First-principles data

r2SCAN predicts that P_W at the (114)[1-10] symmetric tilt grain boundary in C11b WSi2 (one W atom replaced by solute per 0.82 nm² of GB, 2.1 Å from the boundary plane) (remark: not checked against measurements) has a segregation energy from a substitutional site in bulk WSi2 (negative if bound) of -2.08 eV.
RPBE predicts that As on the Si site at the coincidence interface between tetragonal WSi2(110) and N-terminated TiN(111) (areal solute density 1/0.71 nm⁻², commensurate 4:9 surface cells, θ = 0.2°, ε(TiN) = 1.2%, 0.4%) (remark: not checked against measurements; an idealized interface, with no sites tried inside the TiN) has a segregation energy from a substitutional site in bulk WSi2 (negative if bound) (most stable site) of -1.02 eV.